orthorhombic Y2Se2HI (Pmm2), bromine on the selenium site (10-fold site), 1 out of 8 | DFT (PBEsol) | lattice parameter along the a axis 3.762 Å | b-axis lattice constant 3.882 Å | cell length c 9.563 Å | average bond length at the dopant site (10 nearest neighbors) 2.967 Å | ΔV_atom/V_atom 0.068 %
TaMoCo6 (P-6m2) | DFT (PBEsol) | lattice parameter along the a axis 5.069 Å | cell length c 4.061 Å
rhombohedral barium metatitanate (R3m), lanthanum on the barium site, -1.6% (0001) epitaxial strain, dopant fraction 1/7 | DFT (PBE) | lattice parameter along the a axis 5.647 Å | cell length c 6.992 Å | average bond length at the dopant site (12 nearest neighbors) 2.758 Å | ΔV_atom/V_atom -1.960 %
tetragonal NiSi3P4 (I-42m), gallium on the silicon site (site 1 of 2), 1 out of 12 | DFT-LDA | lattice parameter along the a axis 5.143 Å | cell length c 10.37 Å | average bond length at the dopant site (4 nearest neighbors) 2.322 Å | ΔV_atom/V_atom 0.677 %